Computed values

At the SevenNet-l3i5 (machine-learned potential) level, the (11-20) face of La1 O3 Y1 (No. 156) (7.6 Å thin film) shows a surface energy per unit area of 0.9 J m-2.

At the PET-OMAD-S (machine-learned potential) level, the (11-20) face of Al1 As1 In2 Sb2 (No. 156) (4.4 Å thin film) shows a surface energy per unit area of 0.4 J m-2.

At the MACE-MPA-0 (machine-learned potential) level, the (100) face of Co1 Ge1 Pt1 Si1 (No. 31) (3.5 Å thin film) shows a surface energy per unit area of 1.2 J m-2.

According to PW91, the (110) surface of rutile TiO2 (P42/mnm) (16.2 Å film) (remark: doubtful: it includes the strain energy of another functional's geometry) has a surface energy per unit area of 0.6 J m-2. Measurements on TiO2 (rutile, P42/mnm) find a mean surface energy of 2.2 J/m² (surface enthalpy).

According to PBE, the (100) face of N5 Sc4 Y1 (No. 12) (4.7 Å thin film) has a surface energy per unit area of 3.0 J m-2.

According to PET-OMat-S (machine-learned potential), the (110) face of Al2 Ni1 Ru1 (No. 123) (10.5 Å thin film) has a surface energy per unit area of 1.9 J m-2.

According to PBE, the (11-20) surface of InGaNSb (P3m1) (5.8 Å film) has a surface energy per unit area of 0.3 J m-2.

At the PBEsol level, the (010) surface of PtPd3Ni2Si3 (Amm2) (10.6 Å film) shows a surface energy per unit area of 2.1 J m-2.

At the PET-OMat-S (machine-learned potential) level, the (100) face of monoclinic CoGe (11.4 Å thin film) shows a surface energy per unit area of 1.7 J m-2.

At the PBEsol level, the (110) face of zinc-blende InP (12.6 Å thin film) (remark: doubtful: it includes the strain energy of another functional's geometry) shows a surface energy per unit area of 0.7 J m-2. Experiment gives the (110) surface of InP (F-43m) a surface energy of 0.86 J/m² (single crystal, (110) face, indentation bend fracture).

According to PET-OMat-S (machine-learned potential), the (010) face of As1 Nb2 P1 (No. 44) (5.2 Å thin film) has a surface energy per unit area of 2.4 J m-2.

According to PET-MAD-S 1.6 (machine-learned potential), the (10-10) face of δ-AuSn (No. 194) (15.3 Å thin film) has a surface energy per unit area of 0.7 J m-2.

According to RPBE, the (100) surface of NbCrN (P4/nmm) (6.0 Å film) (remark: doubtful: it includes the strain energy of another functional's geometry) has a surface energy per unit area of 2.9 J m-2.

According to MACE-MPA-0+D3(BJ) (machine-learned potential), the (100) surface of Hg5S4Se (I-4m2) (6.3 Å film) has a surface energy per unit area of 0.4 J m-2.

According to PBE, the (010) face of Ge2 Se1 Sn1 Te2 (No. 156) (6.3 Å thin film) has a surface energy per unit area of 0.3 J m-2.

At the PBEsol level, the (0001) surface of ScCd3 (P63/mmc) (7.2 Å film) shows a surface energy per unit area of 1.0 J m-2.